Calculated properties

cubic Ba2CaRuO6(1 1 0) surface (Fm-3m), 8.8 Å thick film | r2SCAN (remark: not the ground state) | avg. NN distance r_NN 2.116 angstrom | slab thickness d between the centres of the outermost atoms 8.259 angstrom | shortest interatomic distance 1.767 angstrom
CaAlSiN3 (P21) | HSE06 | calculated bandgap energy 4.75 eV [experiment: CaAlSiN3 (orthorhombic, Cmc21): band gap = 4.91 eV]
rhombohedral Co2AgAl4 (R3m) | LDA | electronic DOS in a window of about ±0.4 eV centered on the Fermi energy 0.722 states/eV per atom | spin polarization around the Fermi energy -18.63 % | maximum local spin moment 0.574 Bohr magnetons
orthorhombic ordered WGe0.75Si1.25 (Amm2) | r2SCAN | unit-cell edge length a 9.211 angstrom | b-axis lattice constant 4.607 angstrom | lattice parameter c 7.942 angstrom
In3GaAl2P6 (Cm), neutral Al vacancy (site 1 of 2), 36-atom cell | LDA (remark: doubtful) | total magnetic moment per cell 0.079 Bohr magnetons | maximum local spin moment 0.021 Bohr magnetons
triclinic Sc4Nb6Ge5As (P1), mid pair | PBEsol | electronic DOS in a window of about ±0.4 eV centered on the Fermi energy 0.544 states/eV per atom | defect pairing energy (negative when pairing is favourable) -0.029 eV
cubic Rb2TiBr6 (Fm-3m) | r2SCAN | bulk modulus K 14 GPa
trigonal Ti4CSb2P (P-3m1), neutral O in an interstitial position, 32-atom host supercell | TPSS | electronic DOS in a window of about ±0.4 eV centered on the Fermi energy 0.570 states/eV per atom
trigonal Ca2MgS3(11-20) surface (P-3m1), 9.7 Å thick film | r2SCAN | surface energy γ 0.98 J m-2
rhombohedral CrIr2Pd(11-20) surface (R-3m), 4.0 Å thick film | PET-OMat-S (machine-learned potential) | surface energy γ 2.43 J m-2
hexagonal MoN (P63/mmc) | BLYP | electronic DOS in a window of about ±0.4 eV centered on the Fermi energy 0.449 states/eV per atom
tetragonal ordered Hg0.2Zn0.8Te(1 0 0) surface (I-4m2), 8.7 Å thick film | r2SCAN | surface energy γ 0.27 J m-2
monoclinic Ba2Cd2As3 (C2/m), neutral vacant As site (8-fold site), 42-atom cell, chemical potentials of the pure elements | r2SCAN | energy of formation 1.91 eV
trigonal CsMnBiCl6(11-20) surface (P312), 3.4 Å thick film | PBEsol+DMFT | largest long-lived d-shell local moment in the paramagnetic state 4.860 Bohr magnetons | largest instantaneous d-electron local moment 4.874 Bohr magnetons
tetragonal ScAg2Zn(1 1 0) surface (P4mm), 11.7 Å thick film | r2SCAN | surface energy γ 1.03 J m-2
rhombohedral LuScO2(11-20) surface (R-3m), 3.5 Å thick film | r2SCAN | work function 2.60 eV